Simulation summary

Compound; Space group; Method; Remark; Result; expt.
PbSnSSe; Pmc2_1; rVV10; -; "density 6.485 g/cm3; mean NN distance 2.741 Å; lattice constant a 4.269 Å; b 4.402 Å; c 11.91 Å; mean distance d_avg of the 3 nearest atoms from the Pb site 2.909 Å"; -
Cu5Tl3O4; C2; SevenNet-l3i5 (machine-learned potential); doubtful: it relaxed to a cell whose proportions differ from the given one's by over 8%; V/N 18.3 Å³/atom; -
D022 niobium trialuminide; -; DFT (PBEsol); -; "density 4.619 g/cm3; mean NN distance 2.702 Å; lattice constant a 3.821 Å; c 8.564 Å; mean distance d_avg of the 12 nearest atoms from the Nb site 2.813 Å"; "a = 3.845, c = 8.601 Å (D0_22); NbAl3 (DO22, I4/mmm): density 4.5 g/cm³ (approximate)"
TlAgTeO3; Iba2; DFT (PBE); -; CBM effective mass 0.57 m_0; -